## H/Si(100)-(2×1) (1 H per dimer atom) vs a-SiO2 (OH density 4.1 nm⁻²), initial uptake of bis(2,4-dimethylpentadienyl)ruthenium with no inhibitor, p_precursor = 10 Pa
transition-state theory on optB88-vdW//r2SCAN+rVV10 (no better than guessing on published processes) results
remark: r2SCAN+rVV10 missed its lab check on sticking probabilities; first steps on ideal surfaces, not a film's selectivity; one patch of a glass that a learned potential made; the limits are for a further step that takes 1 s or no time; the slab has a lower form; this approach missed its lab check on selectivity; uptake on H-terminated Si may be too low; uptake on SiO2 is rough
lower bound for the base-10 logarithm of the ratio of uptake rates on H-passivated Si versus SiO2 at 150 °C: -9.5
high end of the range of log10(rate of uptake on Si with H termination / rate on SiO2) at 150 °C: -3.5